1. La₂TeI₂ (R3̄m): r2SCAN+rVV10 mass per unit volume 5.67 g/cm3, E_compound − E_competing phases -5 meV/atom, atomization energy per atom 4.51 eV per atom, electronic density of states at the Fermi level N(EF) 0.50 per eV per atom
2. VO₂F (Cc): derived from perturbation theory for the dielectric response (r2SCAN) maximum refractive index n over all polarization directions 2.34, largest principal value of Z*(V) 6.71 e
3. InS (I4/mmm): r2SCAN+rVV10 enthalpy of formation -0.7 eV per atom; vs experimental value: InS (Pnnm): formation enthalpy = -33.6 kcal/mol, or -0.729 eV/atom (298 K, combustion calorimetry)
4. PbCl2-type BaBrCl (Pnma): DD-r2SCANH with spin-orbit coupling energy by which the lowest direct gap exceeds the band gap with the DD-r2SCANH functional 0.00 eV
5. NaHSe (R3m): at 0 K, r2SCAN max. clamped EO coefficient rij 3.58 pm/V, maximum clamped electro-optic figure of merit n³r 23.9 pm/V, clamped n³r/ε in the optimal direction (ε parallel to the applied field) 3.35 pm/V
6. In2HfBr6 (P-3): an independent-particle absorption spectrum (r2SCAN+rVV10, shifted to HSE06's gap) optical birefringence at 589 nm 0.109, refractive index at a wavelength of 589 nm 2.31, calculated offset of the absorption edge above Eg 0.39 eV
7. Na₂Ca₂NF₃ (R3̄m): DFT (r2SCAN) enthalpy of formation -2.6 eV per atom
8. NaIF₄ (I4/mcm): DFT (r2SCAN) net magnetic moment μ 0.0 μB/atom
9. SrAu₂GeS₄ (P4̄2₁c): r2SCAN+rVV10 calculated energy gap 2.1 eV
10. La₃PtIn₅ (P6̄2m): DFT (r2SCAN) enthalpy of formation -0.8 eV per atom
11. TiMoP₂ (P6̄m2): DFT (r2SCAN) mean absorption cross section per unit volume of a small sphere in water at wavelengths from 400 to 700 nm 10.4 μm² per μm³
12. SrV₂O₆ (Pnma): r2SCAN+rVV10 mass per unit volume 4.30 g/cm3, E_compound − E_competing phases -18 meV/atom, atomization energy per atom 6.08 eV per atom
13. Th₂Ru₆C₅ (P4/mbm): DFT (r2SCAN) net magnetic moment μ 0.0 μB/atom
14. Yb₂Ag₇ (Cmcm): DFT-PBEsol mean linear thermal expansion coefficient at room temperature (full QHA, PBEsol) 19.4 ×10⁻⁶ K⁻¹, fraction of the positive thermal expansion canceled by negative-Grüneisen modes at room temperature (PBEsol) 1 %, B(0 K)·[αV(300 K)/3]² calculated with PBEsol 24.7 J/(m³ K²)
15. Bi₂HgO₄ (C2/m): hybrid DFT (HSE06) calculated energy gap 3.4 eV
16. Mg₃Pt₂Be₃ (R3̄m): DFT (r2SCAN) enthalpy of formation -0.5 eV per atom